Simulation summary

We ran LAK on r2SCAN geometries on a Zn atom (bonded to 5 O; 2.45 Å from the defect) at interstitial H (charge +1; as a hydroxyl; nearest metals Zn at 2.5 Å, Zn at 2.6 Å, Zn at 2.6 Å, Zn at 2.7 Å and Zn at 2.9 Å) in amorphous In-Zn mixed oxide with a molar In-to-Zn ratio of 1:2 (remark: such values missed their lab check; a learned potential made the glass) and found that its QCC C_Q for Zn-67 is -23.6 MHz.
We ran LAK on r2SCAN geometries on a Zn atom (bonded to 3 O; to 4 O without the defect; 2.09 Å from the defect) at an O vacancy with one H 3.4 Å away (charge +1; as H on metal; the missing O was bonded to 2 Ga and 1 Zn; the metals nearest to the vacant site are Ga at 1.7 Å, Ga at 2.0 Å, Zn at 2.1 Å, Ga at 3.3 Å and Zn at 3.4 Å) in amorphous Ga-Zn oxide (Ga:Zn = 2:1) (remark: such values missed their lab check; a learned potential made the glass) and found that its QCC C_Q for Zn-67 is 53.4 MHz.
When a Zn atom (bonded to 4 O at 1.92 to 2.13 Å) in amorphous Ga-Zn oxide (Ga:Zn = 1:1) (defect-free, quenched sample 6) is calculated with r²SCAN (remark: such values missed their lab check; a learned potential made the glass), the QCC C_Q for Zn-67 is 31.7 MHz and the EFG asymmetry parameter η is 0.36.
We ran r²SCAN on a Zn atom (bonded to 3 O at 1.86 to 2.01 Å) in amorphous phase of In-Ga-Zn-O with 2:1:3 cation stoichiometry (defect-free, quenched sample 3) (remark: such values missed their lab check; a learned potential made the glass) and found that its QCC C_Q for Zn-67 is 46.0 MHz and its EFG asymmetry parameter η is 0.78.
We ran r²SCAN on a Zn atom (bonded to 4 O; 3.30 Å from the defect) (the higher in coupling of 2 such) at an O vacancy holding one H (charge -1; as H on metal; the missing O was bonded to 1 Ga and 3 Zn; nearest metals Ga at 1.6 Å, Zn at 1.7 Å, Zn at 2.1 Å, Zn at 2.2 Å and Zn at 3.0 Å) in amorphous Ga-Zn mixed oxide with a molar Ga-to-Zn ratio of 1:5 (remark: such values missed their lab check; a learned potential made the glass; it may ionize in a larger cell; metals trap two of the electrons, and in HSE06 such forms are almost never as stable as charge +1; the sign means little, as η is near 1) and found that its QCC C_Q for Zn-67 is 12.1 MHz and its EFG asymmetry parameter η is 0.90.
We ran LAK on r2SCAN geometries on a Zn atom (with a share of the trapped electrons; neighbours O at 1.90, 2.01 and 2.10 Å; nearest metal Zn at 2.49 Å; 4.36 Å from the defect) at interstitial H (charge -1; as a hydroxyl; nearest metals Zn at 2.2 Å, Zn at 2.4 Å, Zn at 2.5 Å, Zn at 2.5 Å and Zn at 2.6 Å) in amorphous In-Zn mixed oxide with a molar In-to-Zn ratio of 1:3 (remark: such values missed their lab check; a learned potential made the glass; it may ionize in a larger cell; metals trap two of the electrons, and in HSE06 such forms are almost never as stable as charge +1) and found that its QCC C_Q for Zn-67 is 21.9 MHz and its EFG asymmetry parameter η is 0.67.
When a Zn atom (bonded to 4 O; 3.48 Å from the defect) at interstitial H (charge +1; as a hydroxyl; nearest metals Zn at 2.3 Å, Zn at 2.4 Å, Zn at 2.5 Å, Ga at 2.8 Å and Zn at 2.8 Å) in amorphous phase of In-Ga-Zn-O with 1:3:6 cation stoichiometry is calculated with HSE06 on r2SCAN geometries (remark: such values missed their lab check; a learned potential made the glass), the QCC C_Q for Zn-67 is 16.8 MHz.
When a Zn atom (bonded to 4 O at 1.91 to 2.02 Å) in amorphous In-Ga-Zn oxide (In:Ga:Zn = 2:1:2) (defect-free, quenched sample 7) is calculated with HSE06 on r2SCAN geometries (remark: such values missed their lab check; a learned potential made the glass), the QCC C_Q for Zn-67 is -23.5 MHz.
We ran HSE06 on r2SCAN geometries on a Zn atom (bonded to 4 O at 1.92 to 2.09 Å) in amorphous Ga-Zn oxide (Ga:Zn = 1:2) (defect-free, quenched sample 5) (remark: such values missed their lab check; a learned potential made the glass) and found that its QCC C_Q for Zn-67 is 17.4 MHz.
When a Zn atom (with a share of the trapped electrons; neighbours O at 1.97 and 2.03 Å; nearest metal Zn at 2.47 Å; 1.23 Å from the defect) at an O vacancy with one H 2.7 Å away (charge -1; as H on metal; the missing O was bonded to 1 In and 2 Zn; the metals nearest to the vacant site are Zn at 1.2 Å, Zn at 1.8 Å, In at 2.3 Å, Ga at 2.9 Å and Ga at 2.9 Å) in amorphous InGaZnO4 (a-InGaZnO4) is calculated with LAK on r2SCAN geometries (remark: such values missed their lab check; a learned potential made the glass; metals trap two of the electrons, and in HSE06 such forms are almost never as stable as charge +1), the QCC C_Q for Zn-67 is 41.6 MHz and the EFG asymmetry parameter η is 0.15.